First-principles data

transition-state theory on r2SCAN+rVV10 gives a single Al adatom on Cu(110) under 3% of biaxial compression (remark: not checked against measurements; the adatom is metastable, as it's lower once it enters or rearranges the surface; the prefactor is assumed, and may be tenfold off; only a scale, as the barrier is under 3 kT) a site-exchange rate per path with a top-layer atom, 400 °C of 5.9e+11 s⁻¹.